Computed values

We ran PBEsol on orthorhombic Al<sub>7</sub>CuCo<sub>4</sub>Rh<sub>2</sub> in Amm2 and found that its maximum first-shell bond length around rhodium is 2.954 angstrom.